[r2SCAN + SOC] monoclinic Sr₂VN₃ (C2/c, No. 15), p-type conduction: thermopower at 600 K for a doping level of 1e+18 cm⁻³ = 710 μV/K, thermopower at 600 K for a doping level of 1e+19 cm⁻³ = 512 μV/K, thermopower at 600 K for a doping level of 1e+20 cm⁻³ = 315 μV/K, thermopower at 600 K for a doping level of 1e+21 cm⁻³ = 131 μV/K
[r2SCAN + SOC] tetragonal Zn₂GeTe₄ (I-42m, No. 121), n-type carriers (remark: The undoped crystal's own electrons and holes change the coefficient by 10 μV/K or more up to 10¹⁸ per cm³ at 600 K and up to 10¹⁹ at 900 K, and the second set's often at heavier doping and lower temperature too. Those values hang on the gap, and on giving electrons and holes the same relaxation time. r2SCAN usually makes a gap too narrow. HSE06 gives these bands a gap of 0.88 eV): thermopower at 600 K for a doping level of 1e+18 cm⁻³ = -409 μV/K, thermopower at 600 K for a doping level of 1e+19 cm⁻³ = -319 μV/K, thermopower at 600 K for a doping level of 1e+20 cm⁻³ = -160 μV/K, thermopower at 600 K for a doping level of 1e+21 cm⁻³ = -68 μV/K
[HSE06 + SOC] Ge2SeS (Pmc21), electrons: thermopower at 600 K for a doping level of 1e+18 cm⁻³ = -659 μV/K, thermopower at 600 K for a doping level of 1e+19 cm⁻³ = -461 μV/K, thermopower at 600 K for a doping level of 1e+20 cm⁻³ = -266 μV/K, thermopower at 600 K for a doping level of 1e+21 cm⁻³ = -96 μV/K
[r2SCAN + SOC] post-perovskite CaPtO₃, n-type carriers: thermopower at 600 K for a doping level of 1e+18 cm⁻³ = -763 μV/K, thermopower at 600 K for a doping level of 1e+19 cm⁻³ = -565 μV/K, thermopower at 600 K for a doping level of 1e+20 cm⁻³ = -367 μV/K, thermopower at 600 K for a doping level of 1e+21 cm⁻³ = -177 μV/K
[HSE06 + SOC] tetragonal Tl₂HgSnTe₄ (I-42m, No. 121), n-type carriers: thermopower at 600 K for a doping level of 1e+18 cm⁻³ = -371 μV/K, thermopower at 600 K for a doping level of 1e+19 cm⁻³ = -280 μV/K, thermopower at 600 K for a doping level of 1e+20 cm⁻³ = -126 μV/K, thermopower at 600 K for a doping level of 1e+21 cm⁻³ = -61 μV/K
[r2SCAN + SOC] Cs2RbYF6 (Fm-3m), holes: thermopower at 600 K for a doping level of 1e+18 cm⁻³ = 902 μV/K, thermopower at 600 K for a doping level of 1e+19 cm⁻³ = 703 μV/K, thermopower at 600 K for a doping level of 1e+20 cm⁻³ = 505 μV/K, thermopower at 600 K for a doping level of 1e+21 cm⁻³ = 308 μV/K
[HSE06 + SOC] orthorhombic HfZr₂N₄ (Cmcm, No. 63), p-type conduction: thermopower at 600 K for a doping level of 1e+18 cm⁻³ = 603 μV/K, thermopower at 600 K for a doping level of 1e+19 cm⁻³ = 418 μV/K, thermopower at 600 K for a doping level of 1e+20 cm⁻³ = 230 μV/K, thermopower at 600 K for a doping level of 1e+21 cm⁻³ = 83 μV/K
[r2SCAN + SOC] trigonal Ge₂Sb₂Se₅ (P-3m1, No. 164), p-type conduction (remark: The undoped crystal's own electrons and holes change the coefficient by 10 μV/K or more up to 10²⁰ per cm³ at 300 K, up to 10²⁰ at 600 K and up to 10²⁰ at 900 K, and the second set's often at heavier doping and lower temperature too. Those values, of which some even have their sign reversed, hang on the overlap, and on giving electrons and holes the same relaxation time. r2SCAN can close a real gap. HSE06 gives these bands no gap): thermopower at 600 K for a doping level of 1e+18 cm⁻³ = -18 μV/K, thermopower at 600 K for a doping level of 1e+19 cm⁻³ = -15 μV/K, thermopower at 600 K for a doping level of 1e+20 cm⁻³ = 16 μV/K, thermopower at 600 K for a doping level of 1e+21 cm⁻³ = 25 μV/K